Computed values

Crystal & Space group & Case & Theory & Remark & Result \\
\hline
zircon (ZrSiO$_4$) & - & Al substituting for Si complexed with F substituting for O, charge -1, spin 1/2, about Cs symmetry, nucleus: Si with 4 O at 1.61 to 1.63 Å, 3.67 Å from the atom with the most spin, mean of 2 alike & r2SCAN on HSE06 geometries & - & local spin population from Voronoi analysis 0.006 electrons \\
MgO & Fm-3m & Sn on Mg's site, charge +1, spin 1/2, about Oh symmetry, nucleus: Sn with 6 O at 2.18 Å, part of the defect and with the most spin & r2SCAN on HSE06 geometries & this charge is never the stable one & local spin population from Voronoi analysis 0.326 electrons \\
4H-SiC & P63mc & B on Si's site next to Sc on Si's site, 4H polytype, charge -1, spin 1/2, on the hexagonal site of Si and the quasi-cubic site of Si, about Cs symmetry, nucleus: Si with 4 C at 1.87 to 1.89 Å, 4.53 Å from the atom with the most spin, mean of 2 alike & PBEsol on HSE06 geometries & - & local spin population from Voronoi analysis 0.010 electrons \\
HfSiO4 & I41/amd & F on O's site next to interstitial H, charge -1, spin 1/2, about C1 symmetry, nucleus: Si with 1 H at 1.47 Å, 3 O at 1.65 to 1.67 Å and 1 F at 1.98 Å, 3.59 Å from the atom with the most spin & DD-PBE0 on HSE06 geometries & this charge is never the stable one & local spin population from Voronoi analysis 0.019 electrons \\
zinc-blende gallium phosphide & F$\bar{4}$3m, cubic & P vacancy complexed with the H interstitial, charge +1, spin 1/2, about Cs symmetry, nucleus: Ga with 4 P at 2.36 to 2.38 Å, 3.87 Å from the atom with the most spin, mean of 2 alike & DFT-HSE06 & this charge is never the stable one & local spin population from Voronoi analysis 0.015 electrons; integrated s spin density inside the atomic PAW sphere 0.005 electrons; p-orbital spin population in the atom's PAW sphere 0.007 electrons; N$_d$↑ − N$_d$↓ in the atom's PAW sphere 0.002 electrons \\
baddeleyite-type hafnium oxide & - & F substituting for O complexed with Y substituting for Hf, charge -1, spin 1/2, on the O site with 3 Hf at a mean 2.08 Å, about C1 symmetry, nucleus: Hf with 7 O at 2.04 to 2.24 Å, 3.53 Å from the atom with the most spin & r2SCAN on HSE06 geometries & - & local spin population from Voronoi analysis 0.012 electrons \\
α-quartz SiO2 & P3221 & Ge on Si's site next to Hf on Si's site, charge -1, spin 1/2, about C1 symmetry, nucleus: Hf with 5 O at 1.92 to 2.55 Å, part of the defect, 3.14 Å from the atom with the most spin & r2SCAN on HSE06 geometries & a lower, rearranged state exists & local spin population from Voronoi analysis 0.002 electrons \\
alpha-alumina & - & Ca substituting for Al complexed with the Cu interstitial, charge +2, spin 1, about C1 symmetry, nucleus: Cu with 6 O at 1.87 to 1.92 Å and 1 Al at 2.27 Å, part of the defect and with the most spin & r2SCAN on HSE06 geometries & - & local spin population from Voronoi analysis 0.947 electrons \\